Computed values

We ran HISS+SOC on the (100) surface of CuInTe2 (#31) (film 6.6 angstroms in thickness) and found that its VBM depth below vacuum is 5.43 eV. When a sheet of In2TeS (R3m) (3 layers) is calculated with PET-MAD-S 1.6+D3(BJ) (machine-learned potential), the energy of cleavage is 0.33 J m⁻². We ran PBEsol on Ag2CaSn2 (#69) and found that its mean atomic volume is 23.8 Å³ per atom. We ran PET-OMAD-S (machine-learned potential) on Nb3S10Ta (#1) and found that its Voigt–Reuss–Hill shear modulus is 27.07 GPa, its E_VRH is 65.70 GPa, its maximum phonon frequency at Γ (simulation cell) is 435.7 1/cm, its formation energy referenced to the C2/c phases of Ta2S5 and Nb2S5 is -0.487 meV atom⁻¹, its Poisson's ratio (Voigt–Reuss–Hill average) is 0.213 and its polycrystalline longitudinal sound velocity is 4.043 km s⁻¹. When the (001) surface of SeSiY2 (#141) (film 8.6 angstroms in thickness) is calculated with r²SCAN+SOC (remark: doubtful: it includes the strain energy of another functional's geometry), the surface energy is 0.75 J m⁻². When a neutral arsenic self-interstitial (As_i) in Th3P4-type As4Pa3 (28 atoms/cell) is calculated with rMS-RPBEl, the mean density of states in a window of roughly ±0.4 eV centred on EF is 1.361 states/eV per atom. When Al3Ru4W (#139) is calculated with PBEsol, the mean atomic volume is 13.5 Å³ per atom. We ran HISS on the (10-10) surface of AlGa2Ni4Y (#166) (film 4.6 angstroms in thickness) and found that its vacuum work function is 4.08 eV. We ran vdW-DF-C09 on a neutral vacant selenium site (Va_Se) (next to 4 Pb and 2 Sn) in Pb3SSe3Sn (#38) (pure-element reservoirs, 32-atom supercell) (remark: doubtful: it includes the strain energy of another functional's geometry) and found that its defect formation enthalpy ΔHf is 2.63 eV. We ran HISS on the (100) surface of Cl5Fr2OTa (#107) (film 7.1 angstroms in thickness) and found that its VBM depth below vacuum is 8.16 eV. When the (110) surface of IrMgZn (#107) (film 4.4 angstroms in thickness) is calculated with r2SCAN, the average nearest-neighbor distance is 2.584 Å, the separation of the film's two opposite outermost atomic planes is 3.321 Å and the shortest nearest-neighbor distance is 2.539 Å. We ran HSE06 on the (11-20) surface of AlBaIrO6 (#149) (film 5.1 angstroms in thickness) and found that its calculated min. direct gap is 2.158 eV. We ran PET-OMat-S (machine-learned potential) on a neutral nickel-on-silicon antisite defect (Ni_Si) (next to 8 Co and 2 Ni) in Co3NiSi2 (#31) (pure-element reservoirs, 24-atom supercell) and found that its defect formation enthalpy ΔHf is 2.12 eV. When C2MoTa (#164) is calculated with PBEsol+DMFT, the highest long-lived on-site d-electron moment in the paramagnetic (PM) phase is 0.174 Bohr magnetons and the largest unscreened (instantaneous) d-shell local moment is 1.741 Bohr magnetons. We ran r²SCAN+rVV10 on a neutral platinum-on-scandium antisite defect (Pt_Sc) (14-fold site) in AgPdPt2Sc4 (#166) (32 atoms/cell) and found that its mean density of states in a window of roughly ±0.4 eV centred on EF is 0.598 states/eV per atom. We ran PBEsol on a neutral Sc-on-Pt antisite in Sc3Pt2Au (P4/mmm) (24-atom cell, from the pure elements) and found that its defect formation enthalpy ΔHf is 2.56 eV. We ran HISS on the (100) surface of AgCs3F4 (#71) (film 10.1 angstroms in thickness) (remark: doubtful: it includes the strain energy of another functional's geometry) and found that its surface energy is 0.27 J m⁻². We ran HSE06 on a neutral vacant lanthanum site (Va_La) in La2Ni9Si (#65) (36 atoms/cell) and found that its mean density of states in a window of roughly ±0.4 eV centred on EF is 0.537 states/eV per atom. When Hf2PdP2 (P63/mmc) is calculated with r²SCAN+SOC, the mean density of states in a window of roughly ±0.2 eV centred on EF is 0.162 states/eV per atom. We ran LDA on thallium incorporated on the indium sublattice (Tl_In) in CrInO2 (#166) (1 in every 7 substituted) (remark: doubtful: it includes the strain energy of another functional's geometry) and found that its ΔE_sub is 0.63 eV. When Ge substituting for Sn (next to 1 Pt and 1 Sn) in Sr3PtSn3 (P-1) (1 in 12) is calculated with PET-MAD-S 1.6 (machine-learned potential), the ΔE_sub is 0.15 eV. We ran HSE06 on a neutral manganese-on-selenium antisite defect (Mn_Se) in kieserite-type H2MnO5Se (pure-element reservoirs, 36-atom supercell) (remark: not the ground state; doubtful: it includes the strain energy of another functional's geometry) and found that its defect formation enthalpy ΔHf is -0.15 eV. We ran PBEsol on GePt4Sb3Sr2 (#115) and found that its mean density of states in a window of roughly ±0.4 eV centred on EF is 0.480 states/eV per atom. When aluminum incorporated on the germanium sublattice (Al_Ge) in Co3Ga2Ge (#65) (1 in every 4 substituted) is calculated with r2SCAN, the mean density of states in a window of roughly ±0.4 eV centred on EF is 0.412 states/eV per atom, the spin polarisation near the Fermi level is 24.36 %, the net μ_spin per cell is 6.997 Bohr magnetons and the highest spin moment of any atom is 0.722 Bohr magnetons. We ran rVV10 on In7GaSe8 (R3m) and found that its E_f is -0.48 eV/atom. We ran HSE06 on Al5Ni2 (#15) and found that its calculated band-gap energy is 0.00 eV. When the (11-20) surface of Pt2Pd7 (P-31m) (7.1 Å film) is calculated with EAM (force field), the surface energy is 1.90 J m⁻². When a film with its surfaces parallel to the (10-10) planes of InRuSc (around 11 Å in thickness, indices relative to the ordered structure's axes, outermost In exchanged for Cd) is calculated with optB88-vdW, the vacuum work function is 4.27 eV. We ran HSEsol on the (110) surface of CoFeSb4 (#10) (film 8.4 angstroms in thickness) and found that its mean density of states in a window of roughly ±0.2 eV centred on EF is 0.075 states/eV per atom, its spin polarisation near the Fermi level is 98.80 % and its highest spin moment of any atom is 2.639 Bohr magnetons. When the (100) surface of Hf2Zr2CN (Cmmm) (3.8 Å film) is calculated with r²SCAN+SOC, the mean density of states in a window of roughly ±0.2 eV centred on EF is 0.951 states/eV per atom. We ran PBEsol on a free-standing 2D crystal of OTeZr (#129) (2-layer) and found that its electron affinity χ is 4.45 eV. We ran HSE06 on cadmium incorporated on the aluminum sublattice (Cd_Al) (next to 5 Al, 4 Co and 1 Sc) in Al8Co4Sc (#71) (1 in every 16 substituted) and found that its mean density of states in a window of roughly ±0.4 eV centred on EF is 0.379 states/eV per atom.